DFT results

crystal; symmetry; case; functional; theoretical bandgap energy [eV]
Sn2SiSSe5; P3m1, trigonal; in the unit cell of Sn2GeSSe5; HSE; 1.01